Computed values

r2SCAN predicts that Mo substituting for Si at the coincidence interface of tetragonal MoSi2(110) with TiN(001) (lowest-energy position, area per antisite 1.06 nm², commensurate at 6:12 surface cells, twist angle of 1.7°, in-plane strains of 2.7% and -3.8% in TiN) (remark: an idealized interface, with no sites tried inside the TiN) has a shortest Mo-N distance from the antisite atom of 2.06 Å, a shortest Mo-Si distance from the antisite atom of 2.63 Å, a shortest Mo-Mo distance from the antisite atom of 2.67 Å, a shortest Mo-Ti distance from the antisite atom of 2.75 Å, a Bader charge of the Mo antisite atom of 0.45 e and a Hirshfeld magnetic moment of the Mo antisite atom of 0.00 μB.